First-principles data

Formula; Symmetry; Case; Theory; Result
cubic copper (Cu); Fm3̄m, #225; substitutional-interstitial Mn-C pair (Mn on the Cu site), supercell of 108 sites, pair distance 1.86 Å, 4 shared host neighbours, C with 5 neighbouring Cu; r2SCAN; "change in the relaxation volume on pairing -1.4 Å³; largest displacement of a host atom 0.14 Å; Bader charge of Mn 0.76 e; shortest Mn-Cu distance 2.51 Å; displacement of Mn off the lattice site 0.10 Å; Bader charge of C -1.03 e"
Al; Fm-3m; Mn-F pair (Mn on Al's site and F off-centre on a vacant Al site), 108-site supercell, 3.41 Å apart, on lattice sites 3.99 Å apart, sharing 2 host neighbours, F beside 3 Al; r2SCAN; "change in the relaxation volume on pairing 0.4 Å³; largest displacement of a host atom 0.18 Å; Bader charge of Mn -0.37 e; shortest Mn-Al distance 2.76 Å; displacement of Mn off the lattice site 0.02 Å; Bader charge of F -1.05 e"